Computed values

* bare Co(0001) surface, surface Co atom (bonded to 9 Co, and to I of the adsorbate; level with the adsorbate-free surface's top heavy atom; one of 6 alike) beside reacted SiH2I2 (split into SiH (on Co), H (on Co) and 2 × I (on Co)), surface coverage 1.19 nm⁻²: r2SCAN ΔSCF on r2SCAN+rVV10 geometries (remark: its lab check passed, but had no case like this; its calibration, in a metal, may not carry over; other products may be lower; about the mean of a spin-split line) core-level Co 2p3/2 binding energy (from the Fermi level, calibrated to one measured line) 778.29 eV